Simulation summary

MACE-MPA-0 (machine-learned potential) predicts that rhombohedral Rh₄PdPt₃O₈ (R3̄m, No. 166) has a shear modulus (Hill average) of 40.21 GPa, a Young's modulus (Hill average) of 110.7 GPa, an elastic constant C11 of 164.9 GPa, an elastic constant C12 of 114.1 GPa, an elastic constant C13 of 124.2 GPa and an elastic constant C33 of 391.4 GPa.
SevenNet-0 (machine-learned potential) gives FeIr2Co4 (Amm2) a shear modulus (Hill average) of 61.92 GPa, a Young's modulus (Hill average) of 170.1 GPa, a highest zone-centre vibration of the computed cell of 262.6 cm⁻¹, an energy of mixing from Ir3Co4 and Fe3Co4 in the I4/mmm structure of -46.20 meV/atom, a Poisson's ratio (Hill average) of 0.374 and a longitudinal speed of sound in a polycrystal of 4.808 km/s.
PET-OMat-S (machine-learned potential) predicts that orthorhombic Ca₄Ir₂PdPtN₄ (Fmmm, No. 69) has a shear modulus (Hill average) of 48.37 GPa, a Young's modulus (Hill average) of 126.0 GPa, a highest zone-centre vibration of the computed cell of 932.1 cm⁻¹, an energy of mixing from Ca2IrPtN2 and Ca2IrPdN2 in the Pmmm structure of -2.823 meV/atom, a Poisson's ratio (Hill average) of 0.303 and a longitudinal speed of sound in a polycrystal of 4.837 km/s.
SevenNet-l3i5 (machine-learned potential) predicts that rhombohedral NbV₂B₆ (R3̄m, No. 166) has a shear modulus (Hill average) of 149.7 GPa, a Young's modulus (Hill average) of 384.1 GPa, a highest zone-centre vibration of the computed cell of 888.9 cm⁻¹, an energy of mixing from VB2 and NbB2 in the P6/mmm structure of 36.17 meV/atom, a Poisson's ratio (Hill average) of 0.283 and a longitudinal speed of sound in a polycrystal of 9.349 km/s.